Computed values

formula, case, functional, remark, ⁶⁷Zn C_Q [MHz], η (EFG)
low-density amorphous InGaZnO4 (5.53 g/cm³), "Zn atom (bonded to 5 O at 1.97 to 2.42 Å), undefected host, quenched structure no. 1", r2SCAN, such values missed their lab check; a learned potential made the glass, 15.8, 0.65